Simulation summary

| formula | space group | case | functional | remark | avg. 1NN radial relaxation around the defect (+ outward, − inward) [Å] | maximum atomic displacement in the host lattice [Å] |
|---|---|---|---|---|---|---|
| GaLa₂Sb₄ | P4̄m2, tetragonal | V_La⁰ center, simulation box of 28 atoms | DFT (r2SCAN) | - | -0.056 | 0.142 |
| CaCs₂Se₂ | C2/c, monoclinic | V_Cs⁰ center, simulation box of 30 atoms | DFT (PBEsol) | - | -0.046 | 0.493 |
| Ga₄Pt₃Y | P4/mmm, tetragonal | Y_Ga⁰ center, simulation box of 32 atoms | DFT (r2SCAN) | - | 0.171 | 0.233 |
| CaLa₅S₈ | I4̄, tetragonal | V_S⁰ center (site 1 of 2), simulation box of 28 atoms | DFT (r2SCAN) | - | -0.005 | 0.155 |
| Co₅Ru₃Si₈ | R3, rhombohedral | V_Co⁰ center (next to 7 Si), simulation box of 32 atoms | DFT (r2SCAN) | - | -0.055 | 0.164 |
| Ba₃LiNb₂O₉ | P3̄m1, trigonal | Li_Ba⁰ center (site 1 of 2), simulation box of 45 atoms | DFT (r2SCAN) | - | 0.036 | 0.266 |
| MnNi₂Zn | Fm3̄m, cubic | Ni_Mn⁰ center, simulation box of 32 atoms | DFT (r2SCAN) | - | -0.038 | 0.038 |
| Hf₂O₆SnSr | R3, rhombohedral | V_O⁰ center (next to 2 Hf and 1 Sn), simulation box of 30 atoms | hybrid DFT (HSE06) | - | -0.015 | 0.210 |
| AlAs₃BGa | Imm2, orthorhombic | V_Ga⁰ center, simulation box of 54 atoms | DFT (r2SCAN) | - | -0.208 | 0.291 |
| Mo₃Ta₂ | R3̄m, rhombohedral | V_Mo⁰ center (next to 4 Mo and 4 Ta), simulation box of 35 atoms | DFT (r2SCAN) | - | -0.040 | 0.067 |
| AgF₂Rb | R3̄m, rhombohedral | Rb_Ag⁰ center, simulation box of 28 atoms | DFT (r2SCAN) | - | 0.492 | 0.492 |
| CrFe₃Nb₂ | R3̄m, rhombohedral | V_Cr⁰ center, simulation box of 24 atoms | DFT (r2SCAN) | doubtful | -0.150 | 0.170 |